Simulation summary

Task: estimate the r²SCAN result for a vanadium dopant on a Ti site (6-fold site) in Ti3NiGe2Si2 (Pm) (sublattice concentration 1/12).
Answer: substitutional energy 0.51 eV

Task: estimate the r²SCAN result for the (10-10) In6N3PAs2 surface (P31m) (11.5 Å thick film).
Answer: calculated E_gap 0.18 eV

Task: estimate the r²SCAN+D3(BJ)-ATM result for a Ge dopant on an As site (Ge_{As}) in a sheet of AsP (with 25% germanium) (remark: doubtful).
Answer: workfunction 5.17 eV

Q: What does r²SCAN+rVV10 give for Ga substituting for Ge (site 1 of 8) in Y4FeGe8 (Pmm2) (1 in 16) (remark: doubtful: it includes the strain energy of another functional's geometry)?
A: The substitutional energy is 0.13 eV.